Simulation summary

Compound & Symmetry & Case & Theory & Result \\
\hline
monoclinic GaAl₂P₃O₁₂ & C2 & electron carriers & HSE06+SOC & Seebeck coefficient at 300 K (doping 1e+18 per cm³) -423 μV/K; Seebeck coefficient at 300 K (doping 1e+19 per cm³) -231 μV/K; Seebeck coefficient at 300 K (doping 1e+20 per cm³) -78 μV/K \\
tetragonal ZrHf₇O₁₆ & I4̄m2 & electron carriers & r²SCAN+SOC & Seebeck coefficient at 300 K (doping 1e+18 per cm³) -594 μV/K; Seebeck coefficient at 300 K (doping 1e+19 per cm³) -397 μV/K; Seebeck coefficient at 300 K (doping 1e+20 per cm³) -212 μV/K; Seebeck coefficient at 300 K (doping 1e+21 per cm³) -80 μV/K \\
rhombohedral SrZrB₂O₆ & R3̄ & valence-band holes & r²SCAN+SOC & Seebeck coefficient at 300 K (doping 1e+18 per cm³) 701 μV/K; Seebeck coefficient at 300 K (doping 1e+19 per cm³) 503 μV/K; Seebeck coefficient at 300 K (doping 1e+20 per cm³) 308 μV/K; Seebeck coefficient at 300 K (doping 1e+21 per cm³) 138 μV/K \\
monoclinic WBaTeO₅F₂ & P2₁/c & valence-band holes & HSE06+SOC & Seebeck coefficient at 300 K (doping 1e+18 per cm³) 606 μV/K; Seebeck coefficient at 300 K (doping 1e+19 per cm³) 409 μV/K; Seebeck coefficient at 300 K (doping 1e+20 per cm³) 218 μV/K; Seebeck coefficient at 300 K (doping 1e+21 per cm³) 55 μV/K \\